DFT results

rev-vdW-DF2 + harmonic transition-state theory predicts that O migration toward the interior of rhodium at its stepped (211) surface (9.9 at./nm² of adsorbed O (7 per simulation cell), surface-to-subsurface migration of the weakest-bound atom between its most stable sites, final depth up to 2.15 Å, others as surface spectators) (remark: not checked against measurements; rough, as the saddle is mainly a motion of other atoms; the saddle leads to a state with another adatom moved) has a log10 of the rate constant in s⁻¹ (200 °C) of -1.5, a log10 of the rate constant in s⁻¹ (300 °C) of 1.1 and a log10 of the rate constant in s⁻¹ (400 °C) of 2.9. transition-state theory on r2SCAN+rVV10 gives the reaction Hf-N + H2 → Hf-H + H-N of one molecule with one Hf-N bond in amorphous phase of Hf<sub>2</sub>Si<sub>2</sub>O<sub>5</sub>N<sub>2</sub> (cleavage of one 2.01 Å bond chosen for a low-lying transition state, between an attacked Hf bonded to 3 O and 2 N and a leaving N bonded to 4 Hf at 96°, 103° and 151° to the cleaved bond) (remark: not checked against measurements; a learned potential made the glass; may be several orders of magnitude too high; the search is unsure in glasses with a metal; the attacked bond doesn't fully break; no tunnelling or back reaction) a log10 of the rate constant in s⁻¹ (once the molecule is beside the bond, 25 °C) of 6.2 and a log10 of the rate per bond in s⁻¹ (in equilibrium with the gas at 1 bar, 25 °C) of -2.5. transition-state theory on r2SCAN+rVV10 gives the reaction In-O + H2 → In-H + H-O of one molecule with one In-O bond in amorphous InGaZnO4 (at one 2.09 Å bond picked for a low transition state, with the attacked In bonded to 5 O, and the leaving O to 1 Zn and 2 In at angles of 93° and 132° to the bond) (remark: not checked against measurements; a learned potential made the glass; other bonds change too; the search is unsure in glasses with a metal; reducing the cations instead may be far more favourable; no tunnelling or back reaction) a log10 of the rate constant in s⁻¹ (once the molecule is beside the bond, 400 °C) of 11.1 and a log10 of the rate constant in s⁻¹ (once the molecule is beside the bond, 900 °C) of 11.6. r2SCAN+rVV10 + harmonic transition-state theory on rescaled rev-vdW-DF2 geometries and vibrations gives inward diffusion of B at the Si-terminated MnP-type RhSi(011) surface (axis convention b < a < c, θ(B) = 1.3 nm⁻², hop from the preferred site 0–2.15 Å deep to the preferred site 2.15–4.3 Å deep) (remark: not checked against measurements; metastable, as a structure with a displaced host atom lies lower) a log10 of the rate constant in s⁻¹ (200 °C) of -2.4, a log10 of the rate constant in s⁻¹ (300 °C) of 0.3 and a log10 of the rate constant in s⁻¹ (400 °C) of 2.2. RPBE + harmonic transition-state theory on rescaled rev-vdW-DF2 geometries and vibrations predicts that inward migration of H at the PtSi(011) surface with Si termination (axes b < a < c, the most weakly bound atom of an adsorbed layer of 10.1 H atoms/nm² (8 per cell), with the others left on the surface, from its most stable site up to 2.37 Å deep to that 2.37 to 4.73 Å deep, no tunneling) (remark: not checked against measurements) has a log10 of the rate constant in s⁻¹ (200 °C) of 8.5, a log10 of the rate constant in s⁻¹ (300 °C) of 9.3 and a log10 of the rate constant in s⁻¹ (400 °C) of 9.8. RPBE + harmonic transition-state theory on rescaled rev-vdW-DF2 geometries and vibrations predicts that near-surface O out-diffusion in Ir(111) (15.5 oxygen adatoms per square nanometer (9 per cell), all left on the surface but the most weakly bound, which reaches its best buried site no deeper than 2.15 Å from its best site 2.15 to 4.3 Å down) (remark: not checked against measurements; a lower route may have been missed; the saddle leads to a state with a displaced host atom) has a log10 of the rate constant in s⁻¹ (200 °C) of -9.4, a log10 of the rate constant in s⁻¹ (300 °C) of -5.5 and a log10 of the rate constant in s⁻¹ (400 °C) of -2.7. transition-state theory on r2SCAN+rVV10 gives the reaction Si-O + H2S → Si-SH + H-O of one molecule with one Si-O bond in bridged organosilica glass (SiCOH) with 25% CH<sub>2</sub> and 75% O bridges (simulated as Si<sub>32</sub>C<sub>16</sub>O<sub>48</sub>H<sub>32</sub>) (scission of a representative 1.62 Å bond, with 4 O around the attacked silicon and 2 Si subtending 136° at the leaving oxygen) (remark: not checked against measurements; the glass is a bond-switching model; may be several orders of magnitude too high; leaves out any barrier to the bond's final parting; no tunnelling or back reaction) a log10 of the rate constant in s⁻¹ (once the molecule is beside the bond, 25 °C) of -19.8 and a log10 of the rate per bond in s⁻¹ (in equilibrium with the gas at 1 bar, 25 °C) of -35.5. RPBE + harmonic transition-state theory on rescaled rev-vdW-DF2 geometries and vibrations predicts that outward diffusion of H at the Si/Ti-terminated Ti5Si3(0001) surface (2.1 H atoms/nm², from its most stable site 2.15 to 4.3 Å deep to that up to 2.15 Å deep, no tunneling) (remark: not checked against measurements) has a log10 of the rate constant in s⁻¹ (200 °C) of 8.5, a log10 of the rate constant in s⁻¹ (300 °C) of 9.2 and a log10 of the rate constant in s⁻¹ (400 °C) of 9.8. transition-state theory on r2SCAN+rVV10 gives the reaction Mg-O + NH3 → Mg-NH2 + H-O of one molecule with one Mg-O bond in amorphous phase of MgSiO<sub>3</sub> (at one 1.88 Å Mg–O bond chosen for a low-energy product, with the attacked Mg bonded to 4 O and the leaving O bonded to 1 Si and 2 Mg at 118° and 119° to the bond) (remark: not checked against measurements; a learned potential made the glass; other bonds change too; may be several orders of magnitude too high; the search is unsure in glasses with a metal; the attacked bond doesn't fully break; no tunnelling or back reaction) a log10 of the rate constant in s⁻¹ (once the molecule is beside the bond, 25 °C) of -22.3 and a log10 of the rate per bond in s⁻¹ (in equilibrium with the gas at 1 bar, 25 °C) of -22.3. RPBE + harmonic transition-state theory on rescaled rev-vdW-DF2 geometries and vibrations gives inward diffusion of C at the Al-terminated NiAl(100) surface (1.5 C atoms/nm², from its most stable site on the surface to that up to 2.15 Å deep) (remark: not checked against measurements; the saddle leads to a state with a displaced host atom) a log10 of the rate constant in s⁻¹ (200 °C) of -9.7, a log10 of the rate constant in s⁻¹ (300 °C) of -5.6 and a log10 of the rate constant in s⁻¹ (400 °C) of -2.8. r2SCAN+rVV10 + harmonic transition-state theory on rescaled rev-vdW-DF2 geometries and vibrations gives inward migration of atomic carbon at the (100) surface of molybdenum (1.3 C/nm², most stable surface site → most stable subsurface site within the top 2.15 Å) (remark: the same calculation in rev-vdW-DF2 missed its lab check) a log10 of the rate constant in s⁻¹ (200 °C) of -30.7, a log10 of the rate constant in s⁻¹ (300 °C) of -23.1 and a log10 of the rate constant in s⁻¹ (400 °C) of -17.7. transition-state theory on r2SCAN+rVV10 predicts that the reaction Ge-Ge + CH3OH → Ge-OCH3 + H-Ge of one molecule with one Ge-Ge bond in amorphous phase of GeSe (for one 2.72 Å bond taken as typical, between an attacked Ge with 2 Se and 1 Ge nearest neighbours and a leaving Ge with 2 Se and 2 Ge at 114°, 115° and 127° to the bond) (remark: not checked against measurements; a learned potential made the glass; may be several orders of magnitude too high; no tunnelling or back reaction) has a log10 of the rate constant in s⁻¹ (once the molecule is beside the bond, 25 °C) of -7.7.